an O vacancy with added F near the interface of amorphous HfO2 on amorphous InGa3Zn2O8, 0.7 Å into the amorphous InGa3Zn2O8 from interface 1
functional: HISS
remark: one site in one model; a nearby site is lower; a lower state of another sort isn't counted; a lower structure may be missing; not checked against measurements
passivation energy with respect to molecular F2 for E_F at midgap of amorphous InGa3Zn2O8 (exothermic < 0): -2.46 eV
energy of reaction for passivation from HF with 1/2 H2 given off, Fermi energy at midgap of amorphous InGa3Zn2O8 (negative = exothermic): 0.58 eV

polar orthorhombic (Pca21) ZrO2 with Ti on 6.25% of the cation sites, stress-free, one quasi-random Zr30Ti2O64 cell, lowest unconstrained path found for polarization reversal in 32 formula units
functional: r²SCAN+rVV10
remark: not checked against measurements; the saddle is unconfirmed
ferroelectric switching barrier: 28.7 meV per formula unit

Ir_5/TiO2(110) (rutile, clean surface), lowest form found, unreacted with the surface
functional: rev-vdW-DF2
remark: the same calculation in r2SCAN+rVV10 missed its lab check; depends on the slab's thickness
binding energy per atom relative to isolated adatoms (positive = bound): 2.39 eV
energy cost of splitting off one atom as an isolated adatom: 3.05 eV
excess energy per atom relative to the bulk metal: 2.49 eV
E_b = (E_slab + n E_atom − E_cluster/slab)/n: 5.22 eV
energy required to break up into separate 3- and 2-atom clusters on the surface: 3.94 eV

amorphous Al2O3 with 7.2 F per nm², surface Al atom (bonded to F and 4 O; 2.0 Å below the surface's top heavy atom)
functional: r²SCAN on r²SCAN+rVV10 geometries
remark: one small patch, and a learned potential made the glass; the surface is metastable, as it has a lower form
ground-state Bader charge of Al: 2.51 e
Q_Bader of Al (final state, incl. core-hole charge): 2.98 e

gaseous As(tBu)⁻, anion of: (tert-butyl)arsenic
functional: ωB97M-V//ωB97X-D3(BJ)
multiplicity of the most stable spin state: 2

H-terminated Si(001)-(2×1) apart from the reaction site, with one Sb atom in the nearest equivalent top-layer site not bonded to the reaction site, reaction SiHCl3(g) → SiHCl2* + Cl* (dissociative adsorption) at the two atoms of one dimer (bare Si and bare Si), no H on Sb, 2.36 nm² cell
functional: rev-vdW-DF2//r²SCAN+rVV10
remark: r2SCAN+rVV10 missed its lab check on barriers
activation barrier from the adsorbed state: 0.20 eV
E_TS − E(separated reactants): -0.21 eV
barrier for the reverse reaction: 2.09 eV
overall activation energy, largest rise from any state to a later one: 0.20 eV

bilayer of α-In2Se3-type Ga2Se3 (fourfold side down) in AbBcA CbBaC stacking, sites lettered from the bottom, anions in capitals
functional: optB86b-vdW
remark: not checked against measurements; rough, as the gap is nearly or fully closed
computed band gap: 0.0 eV

the aqueous equilibrium [Co(C2H6O7P2)(H2O)4] ⇌ [Co(C2H5O7P2)(H2O)4]⁻ + H⁺, ligand, in any protonation state: 1-hydroxyethane-1,1-diphosphonate
functional: r²SCAN-D4/SMD//B3LYP-D4 with no outer waters and a literature proton hydration energy
remark: the same calculation in ωB97M-V/SMD missed its lab check; the method's mean absolute error on like measurements is 4.0 log units
acid dissociation constant (pKa) at 25 °C: 5.0